DFT results

1. (0001) face of beta-Si3N4 carrying 6.0 NH2 and 6.0 NH groups per square nanometer, etch step (*N)2(*NH)Si(SH) + HF(g) → (*N)2(*NH)SiF + H2S(g) (HF replacing SH), 1.50 nm² slab model: r2SCAN+rVV10 product Si-F bond length (new bond) 1.61 angstrom
2. amorphous SiO2 with 4.1 OH per nm², etch step (*O)2SiF2 + CF4(g) → (*O)SiF3 + *OCF3 (CF4 breaking the Si-O back bond; once the site has reacted with 1 HF), at the Si that starts bonded to F at 1.57, F at 1.58, O at 1.60 and O at 1.61 Å, whose 1.61 Å bond breaks, 1.45 nm² cell: r2SCAN+rVV10 (remark: one patch of a glass that a learned potential made; one site of one small amorphous model; the surface is metastable, as it has a lower form) product Si-F bond length (new bond) 1.56 angstrom, product O-C bond length (new bond) 1.34 angstrom